V_O near the interface of m-ZrO2 (001) over amorphous SiO2, 3.5 Å into the amorphous SiO2 from interface 2, at a site bonded to 2 Si; TASK (remark: one site in one model; a metastable level in HSE06; the same calculation in HSE06 missed its lab check); defect level (+1/0) measured from the valence band edge of monoclinic ZrO2: 0.72 eV